First-principles data

| Crystal | Functional | Remark | Log10 of the high-pressure rate constant in s⁻¹ (200 °C) | Log10 of the high-pressure rate constant in s⁻¹ (300 °C) | Log10 of the high-pressure rate constant in s⁻¹ (400 °C) |
|---|---|---|---|---|---|
| gas-phase reaction Hf(iBu)4 → HfH(iBu)3 + Me2C=CH2 | transition-state theory on r2SCAN-D4//PBE0-D3(BJ) | not checked against measurements; the saddle lies below the separated products | 1.8 | 3.8 | 5.2 |
| gas-phase reaction Si(iPr)(NMe2)3 → SiH(NMe2)3 + propene | transition-state theory on PBE0-D3(BJ) | not checked against measurements | -25.6 | -18.9 | -14.2 |
| the gas-phase reaction W(NtBu)2(OtBu)2 → W(NtBu)2(OH)(OtBu) + Me2C=CH2 | transition-state theory on PBE0-D3(BJ)//ωB97M-V | not checked against measurements | -9.4 | -5.3 | -2.4 |
| gas-phase reaction TiHI3 → TiI2 + HI | transition-state theory on ωB97M-V//PBE0-D3(BJ) | not checked against measurements; the functionals disagree widely; spin-contaminated; the products need a change of spin | -3.2 | -0.1 | 2.1 |
| the gas-phase reaction Se(OEt)2 → SeH(OEt) + MeCHO | transition-state theory on r2SCAN-D4//PBE0-D3(BJ) | not checked against measurements | -4.2 | -1.2 | 1.0 |
| gas-phase reaction TiEt(NMe2)3 → TiH(NMe2)3 + C2H4 | transition-state theory on CCSD(T)//PBE0-D3(BJ) | not checked against measurements | -4.6 | -1.6 | 0.6 |
| the gas-phase reaction AsH2(NEt2) → AsH3 + EtN=CHMe | transition-state theory on PBE0-D3(BJ) | not checked against measurements | -21.8 | -15.7 | -11.4 |
| gas-phase reaction SbH2Et → SbH + C2H6 | transition-state theory on CCSD(T)//PBE0-D3(BJ) | not checked against measurements; the products need a change of spin | -6.3 | -2.8 | -0.3 |
| the gas-phase reaction Sb(NHtBu)3 → Sb(NH2)(NHtBu)2 + Me2C=CH2 | transition-state theory on ωB97M(2)//PBE0-D3(BJ) | not checked against measurements | -17.5 | -12.1 | -8.4 |
| the gas-phase reaction GaH2(OH) → GaH + H2O | transition-state theory on r2SCAN-D4//PBE0-D3(BJ) | not checked against measurements | -11.5 | -7.1 | -3.9 |
| gas-phase reaction GeH3(NEt2) → GeH2 + HNEt2 | transition-state theory on ωB97M(2)//PBE0-D3(BJ) | not checked against measurements | -10.9 | -6.6 | -3.6 |
| gas-phase reaction HfCp2(NMe2)2 → HfCp2H(NMe2) + MeN=CH2 | transition-state theory on CCSD(T)//PBE0-D3(BJ) | not checked against measurements | -11.4 | -7.2 | -4.2 |